Within N12, Ag substituting for Cu in BaMgCu2 in P63/mmc (1 in 16) is found to have a D(E) averaged from about 0.4 eV below to about 0.4 eV above EF of 0.521 states/eV per atom. Within r²SCAN+rVV10, Hf replacing Ta in TiTaW in P3m1 (1 in every 9 substituted) is found to have a D(E) averaged from about 0.4 eV below to about 0.4 eV above EF of 1.068 states/eV per atom. Within DFT-PBEsol, W substituting for Nb in NbMo5 in C2/m (1 in 6) is found to have a D(E) averaged from about 0.4 eV below to about 0.4 eV above EF of 0.578 states/eV per atom. Within r²SCAN+D3(BJ), Se replacing C (next to 3 Hf and 3 W) in Hf2WTiC4 in R3m (1 in every 16 substituted) is found to have a D(E) averaged from about 0.4 eV below to about 0.4 eV above EF of 0.211 states/eV per atom. HfPd14Al in P4/mmm was studied in r²SCAN+SOC, where its D(E) averaged from about 0.4 eV below to about 0.4 eV above EF equals 0.904 states/eV per atom. NaCl-type scandium monosulfide was studied in optB88-vdW, where its D(E) averaged from about 0.4 eV below to about 0.4 eV above EF equals 0.573 states/eV per atom. A neutral Ru interstitial in RuTlTeO6 in P312 (supercell size: 27 atoms) was studied in DFT-PBEsol, where its D(E) averaged from about 0.4 eV below to about 0.4 eV above EF equals 0.458 states/eV per atom, its spin polarisation in the vicinity of the Fermi level equals -21.92 %, its total spin magnetic moment of the cell equals 3.076 Bohr magnetons and its highest spin moment of any atom equals 0.594 Bohr magnetons. A neutral Cr vacancy in NbCr2Se6 in C2/m (27-atom cell) was studied in rVV10, where its D(E) averaged from about 0.4 eV below to about 0.4 eV above EF equals 0.456 states/eV per atom, its spin polarisation in the vicinity of the Fermi level equals 45.42 %, its total spin magnetic moment of the cell equals 12.56 Bohr magnetons and its highest spin moment of any atom equals 2.653 Bohr magnetons. Within DFT-PBEsol, Nb (niobium) is found to have a D(E) averaged from about 0.4 eV below to about 0.4 eV above EF of 1.421 states/eV per atom. Within DFT-r2SCAN, neutral interstitial N in Mg2Ir3Zn3 in Amm2 (supercell size: 24 atoms) is found to have a D(E) averaged from about 0.4 eV below to about 0.4 eV above EF of 0.473 states/eV per atom. Within DFT-r2SCAN, neutral interstitial C in BaMo6Te8 in R-3 (supercell size: 30 atoms) (remark: doubtful: the average over energy may be far from the value at the Fermi level itself, and can even change the other way) is found to have a D(E) averaged from about 0.4 eV below to about 0.4 eV above EF of 0.283 states/eV per atom. Within DFT-r2SCAN, O replacing C (next to 1 Hf and 5 Ti) in Hf2Ti3C4 in C2/m (1 in every 12 substituted) is found to have a D(E) averaged from about 0.4 eV below to about 0.4 eV above EF of 0.301 states/eV per atom. A neutral missing Hf atom (site 5 of 5) in Hf12In3Ga in P4/mmm (supercell size: 32 atoms) was studied in DFT-r2SCAN, where its D(E) averaged from about 0.4 eV below to about 0.4 eV above EF equals 0.831 states/eV per atom. Within DFT-PBEsol, CoPd3 in C2/m is found to have a D(E) averaged from about 0.4 eV below to about 0.4 eV above EF of 1.212 states/eV per atom, a spin polarisation in the vicinity of the Fermi level of -42.27 % and a highest spin moment of any atom of 2.010 Bohr magnetons. As measured, CoPd3 (phase not stated) has an ordered moment of 2 μB (for Co, neutron diffraction). Pt replacing Ir (site 2 of 2) in TaIr in Pmma (1 in every 12 substituted) was studied in DFT-PBEsol, where its D(E) averaged from about 0.4 eV below to about 0.4 eV above EF equals 0.736 states/eV per atom. Within HSE06+D3(BJ), Pt2SSeTe2 in P-3m1 is found to have a D(E) averaged from about 0.4 eV below to about 0.4 eV above EF of 0.303 states/eV per atom. Within DFT-PBEsol, Nb5Ru6Pd in Immm is found to have a D(E) averaged from about 0.4 eV below to about 0.4 eV above EF of 0.775 states/eV per atom. Within r²SCAN+D3(BJ), TaNb2WSe8 in Pmm2 is found to have a D(E) averaged from about 0.4 eV below to about 0.4 eV above EF of 0.534 states/eV per atom. Ga replacing Pt (next to 6 Pt, 3 Rh and 3 Ru) in Ru3RhPt in P3m1 (16.7% Ga substitution) was studied in DFT-r2SCAN, where its D(E) averaged from about 0.4 eV below to about 0.4 eV above EF equals 0.999 states/eV per atom. A neutral missing Ba atom (5-fold site) in Ba2S in P4/nmm (supercell size: 24 atoms) was studied in DFT (LDA), where its D(E) averaged from about 0.4 eV below to about 0.4 eV above EF equals 0.595 states/eV per atom. Within TASK, ZrMo3S7Te in P3m1 is found to have a D(E) averaged from about 0.4 eV below to about 0.4 eV above EF of 0.155 states/eV per atom. Within DFT-r2SCAN, ZrMoN2 in R-3 is found to have a D(E) averaged from about 0.4 eV below to about 0.4 eV above EF of 0.305 states/eV per atom. Se replacing Te (site 1 of 2) in Sc4SbTe3 in C2/m (1 in every 18 substituted) was studied in MS-B86bl, where its D(E) averaged from about 0.4 eV below to about 0.4 eV above EF equals 0.663 states/eV per atom. A neutral missing Al atom in D03 V3Al (supercell size: 32 atoms) was studied in DFT-r2SCAN (remark: doubtful: the average over energy may be far from the value at the Fermi level itself, and can even change the other way), where its D(E) averaged from about 0.4 eV below to about 0.4 eV above EF equals 1.061 states/eV per atom. Within DFT-PBEsol, Sr2CaInN in P4/mmm is found to have a D(E) averaged from about 0.4 eV below to about 0.4 eV above EF of 0.852 states/eV per atom. Within DFT-r2SCAN, Hf replacing Y (10-fold site) in Y3Pd2 in R-3 (1 in every 18 substituted) is found to have a D(E) averaged from about 0.4 eV below to about 0.4 eV above EF of 0.948 states/eV per atom. Within DFT-HSE06, Sr substituting for Ba in Ba3Au4Al4 in I-42m (1 in 9) is found to have a D(E) averaged from about 0.4 eV below to about 0.4 eV above EF of 0.579 states/eV per atom. Within DFT-r2SCAN, CoRuCuAl3 in I4/mmm (remark: doubtful: the average over energy may be far from the value at the Fermi level itself, and can even change the other way) is found to have a D(E) averaged from about 0.4 eV below to about 0.4 eV above EF of 0.305 states/eV per atom. Within r²SCAN+rVV10, vanadium replacing Ti in Ba2TiFeO6 in Fm-3m (1 in every 4 substituted) is found to have a D(E) averaged from about 0.4 eV below to about 0.4 eV above EF of 0.151 states/eV per atom, a spin polarisation in the vicinity of the Fermi level of 86.62 %, a total spin magnetic moment of the cell of 17 Bohr magnetons and a highest spin moment of any atom of 3.703 Bohr magnetons. Hf replacing Sc (next to 4 Au and 4 Cu) in Sc3Au2Cu in P-3m1 (5.56% Hf substitution) was studied in TM, where its D(E) averaged from about 0.4 eV below to about 0.4 eV above EF equals 0.810 states/eV per atom. Within DFT-r2SCAN, Mn substituting for Al (next to 6 Al and 6 Ti) in TiAl2 in I41/amd (6.25% Mn) is found to have a D(E) averaged from about 0.4 eV below to about 0.4 eV above EF of 0.463 states/eV per atom, a spin polarisation in the vicinity of the Fermi level of -5.05 %, a total spin magnetic moment of the cell of 2.59 Bohr magnetons and a highest spin moment of any atom of 3.265 Bohr magnetons. Within optB88-vdW, HfPd5Al in P4/mmm is found to have a D(E) averaged from about 0.4 eV below to about 0.4 eV above EF of 0.198 states/eV per atom.